compound & system & theory & remark & result \\
\hline
hydroxylated monoclinic (-111) HfO$_{2}$ with surface densities of 2.3 × 10¹⁴ cm⁻² terminal OH, 2.3 × 10¹⁴ cm⁻² bridging OH and 2.3 × 10¹⁴ cm⁻² H$_{2}$O & surface O atom (bonded to H and Hf, and to Al of the adsorbate; 0.2 Å below the adsorbate-free surface's top heavy atom) beside the adsorbed product of the step O-H* + AlMe3 → O-AlMe2* + CH4, coverage 0.76 per nm² & r2SCAN+rVV10 & the product may have lower forms & bond length O-H 0.96 Å; bond length O-Hf 2.18 Å; bond length O-Al (to the adsorbate) 1.85 Å \\
α-quartz SiO$_{2}$(10-10) bearing 7.6 vicinal Si-OH per nm² & surface O atom (bonded to H and Si, and to B of the adsorbate; donating an H bond to O; 0.1 Å below the adsorbate-free surface's top heavy atom) beside intact adsorbed BCl3, coverage 0.76 per nm² & r2SCAN+rVV10 & - & bond length O-H 1.05 Å; bond length O-Si 1.68 Å; bond length O-B (to the adsorbate) 1.54 Å; hydrogen-bond length from H to its acceptor (donated to O) 1.43 Å \\
Si(100)-(2×1), with one OH and one H on each dimer, and every OH on the same side of the row & surface O atom (bonded to H and Si, and to Al of the adsorbate; donating an H bond to O; level with the adsorbate-free surface's top heavy atom) beside intact adsorbed AlMeCl2, coverage 0.85 per nm² & r2SCAN+rVV10 & the surface is metastable, as it has a lower form & bond length O-H 0.99 Å; bond length O-Si 1.75 Å; bond length O-Al (to the adsorbate) 1.86 Å; hydrogen-bond length from H to its acceptor (donated to O) 1.83 Å \\